Simulation summary

With SevenNet-l3i5+D3(BJ) (machine-learned potential), we obtain for an In_Sn center (next to 6 Se) in Sn2Ge2S3Se5 (P3m1) (site fraction 1/6) a substitution energy of 0.26 eV.

With SevenNet-0 (machine-learned potential), we obtain for a Cl_O center (next to 2 Ir) in yttrium iridate (Y2Ir2O7) (Fd-3m) (site fraction 1/28) a substitution energy of 2.13 eV.

With DFT-r2SCAN, we obtain for As substituting for N in rock-salt YN (Fm-3m) (1 in 27) a substitution energy of 3.11 eV.

With r²SCAN+SOC, we obtain for a Si_In center in InAl4P5 (Cm) (site fraction 1/5) (remark: doubtful: it includes the strain energy of another functional's geometry) a substitution energy of 1.37 eV.

Calculations on Al substituting for Sn in MgAg2Sn (P4/mmm) (1 in 8) with TM (remark: doubtful: it includes the strain energy of another functional's geometry) yield a substitution energy of 0.37 eV.

With DFT-PBEsol, we obtain for an Ag_In center in Mg5PdIn (P4/mmm) (site fraction 1/4) a substitution energy of 0.20 eV.

With DFT-HSE06, we obtain for a Te_Ag center in silver dicyanamide (AgC2N3) (Pnma) (site fraction 1/8) (remark: doubtful: it includes the strain energy of another functional's geometry) a substitution energy of 1.58 eV.

Calculations on a Ni_Co center in TiCoSi (P-62m) (site fraction 1/9) with DFT (LDA) (remark: doubtful: it includes the strain energy of another functional's geometry) yield a substitution energy of 0.03 eV.

With OFR2, we obtain for an Y_Pt center in 1T-platinum diselenide (P-3m1) (site fraction 1/9) (remark: doubtful: it includes the strain energy of another functional's geometry) a substitution energy of -2.37 eV.

With DFT (LDA), we obtain for a Cu_Zn center in Ca3Ni2Zn2Sb4 (P-3m1) (site fraction 1/6) (remark: doubtful: it includes the strain energy of another functional's geometry) a substitution energy of 0.10 eV.

Calculations on a Pb_V center in B-vanadium(V) oxide (C2/c) (site fraction 1/8) with DFT-PBEsol yield a substitution energy of 7.25 eV.

Calculations on Mn substituting for V in ScV2B6 (P6/mmm) (1 in 12) with DFT-r2SCAN (remark: doubtful: the cells may be in different spin or electronic states, so their differences needn't come from the stated change) yield a substitution energy of 1.22 eV.

With DFT (LDA), we obtain for Zn substituting for Ga in GaAl2Sb3 (P2) (1 in 4) (remark: doubtful: it includes the strain energy of another functional's geometry) a substitution energy of 0.54 eV.

With DFT-PBEsol, we obtain for a Zn_Pd center in L12 TiPd3 (site fraction 1/24) a substitution energy of 1.04 eV.

With DFT-r2SCAN, we obtain for Li substituting for Ga (site 2 of 3) in La2Zn3Ga4Sn (C222) (1 in 12) a substitution energy of 0.30 eV.

Calculations on an In_Sn center in Na2SnBr4 (Cmmm) (site fraction 1/4) with r²SCAN+rVV10 yield a substitution energy of 0.20 eV.

With BLYP, we obtain for a Sb_Si center in tau4-FeAl3Si2 (Pbcn) (site fraction 1/8) (remark: doubtful: it includes the strain energy of another functional's geometry) a substitution energy of 0.73 eV.

With r²SCAN+D4, we obtain for Ga substituting for Si (site 2 of 3) in SiO2 (C2/m) (1 in 12) (remark: doubtful: it includes the strain energy of another functional's geometry) a substitution energy of 6.32 eV.

Calculations on Re substituting for Ti in TiCu2Al (Fm-3m) (1 in 8) with r²SCAN+SOC yield a substitution energy of 2.78 eV.

Calculations on a Si_P center in BaAs2P (C2/m) (site fraction 1/8) with DFT-HSE06 yield a substitution energy of 1.15 eV.

Calculations on Ir substituting for Ru (14-fold site) in CaNb2Ru3 (P4/mmm) (1 in 12) with MS-B86bl (remark: doubtful: it includes the strain energy of another functional's geometry) yield a substitution energy of 0.05 eV.

Calculations on Sb substituting for Ge in Sn4GeSe5 (I4) (1 in 4) with DFT (LDA) (remark: doubtful: it includes the strain energy of another functional's geometry) yield a substitution energy of 0.39 eV.

Calculations on vanadium on the titanium site in TiCo4Au (F-43m) (site fraction 1/4) with r²SCAN-L (remark: doubtful: it includes the strain energy of another functional's geometry) yield a substitution energy of 1.06 eV.

With DFT-PBEsol, we obtain for a Te_Ca center in scheelite-type calcium molybdate (I41/a) (site fraction 1/8) (remark: doubtful: the cell isn't fully relaxed) a substitution energy of 8.64 eV.

Calculations on a Na_Cu center in chalcopyrite copper gallium diselenide (I-42d) (site fraction 1/8) with PET-OMat-S (machine-learned potential) yield a substitution energy of -0.97 eV.

Calculations on a Re_Ga center (3-fold site) in iron trigallide (FeGa3) (P42/mnm) (site fraction 1/24) with DFT-r2SCAN (remark: doubtful) yield a substitution energy of 2.49 eV.

With mBEEF, we obtain for a Zn_Au center in La6AuGa (C2/m) (site fraction 1/4) (remark: doubtful: it includes the strain energy of another functional's geometry) a substitution energy of 1.07 eV.

Calculations on Ag substituting for Ru in RuO2 (Pa-3) (1 in 8) with PET-OMAD-S (machine-learned potential) yield a substitution energy of 2.83 eV.

Calculations on N substituting for C (site 1 of 4) in Ge11SiC4 (Pm) (1 in 8) with DFT-HSE06 (remark: doubtful: it includes the strain energy of another functional's geometry) yield a substitution energy of 0.17 eV.

With DFT-r2SCAN, we obtain for a Co_Pt center in Cr3Si-type Mo3Pt (site fraction 1/8) a substitution energy of 0.80 eV.

Calculations on an Al_Cd center (site 5 of 5) in Cd5Zn2Se3Te4 (P1) (site fraction 1/10) with DFT-HSE06 yield a substitution energy of 0.93 eV.

With r²SCAN+rVV10, we obtain for a Bi_Si center in zinc metasilicate (ZnSiO3) (Ibam) (site fraction 1/8) a substitution energy of 7.33 eV.